DFT results

r2SCAN+rVV10 shifted to the HSE06 gap gives C15H16N2 (P-1, No. 2) a refractive index at 589 nm at 38° to the c axis of 1.64, a refractive index at 589 nm in a direction 17° from the b axis of 1.83 and a refractive index at 589 nm in a direction 39° from the a axis of 2.18. r2SCAN+rVV10 shifted to the HSE06 gap gives C32H28Br2CuN4 (P-1, No. 2) a refractive index at 589 nm in a direction 22° from the b axis of 1.76, a refractive index at 589 nm at 41° to the c axis of 1.92 and a refractive index at 589 nm at 50° to the c axis of 1.97. r2SCAN+rVV10 shifted to the HSE06 gap gives CsNbBr3Cl3 (R3m, No. 160) a n(E ⊥ c) at 589 nm of 2.24 and a refractive index along the c axis at 589 nm of 2.16. r2SCAN+U shifted to the HSE06 gap gives Sr2MnWO6 (C2/m) a principal refractive index at 589 nm approximately along b* of 2.18, a refractive index at 589 nm in a direction 18° from the a axis of 2.19 and a refractive index at 589 nm at 52° to the c axis of 2.20. r2SCAN+rVV10 shifted to the HSE06 gap gives CsCuCl2F (Fmmm) a na(589 nm) of 2.79, a nb(589 nm) of 2.25 and a refractive index along the c axis at 589 nm of 1.69. r2SCAN+rVV10 shifted to the HSE06 gap predicts that Cd2PbSb2 (P-3m1, No. 164) has a n(E ⊥ c) at 589 nm of 4.94 and a refractive index along the c axis at 589 nm of 7.18. r2SCAN+U+rVV10 shifted to the HSE06 gap predicts that Sn2VF6 (C2/m, No. 12) has a refractive index at 589 nm in a direction 24° from the a axis of 1.87, a refractive index at 589 nm at 12° to the c axis of 1.94 and a nb(589 nm) of 1.96. r2SCAN+rVV10 shifted to the HSE06 gap gives C19H19FeN (P2_1, No. 4) a nb(589 nm) of 1.75, a refractive index at 589 nm in a direction 33° from the a axis of 1.75 and a refractive index at 589 nm at 30° to the c axis of 1.88.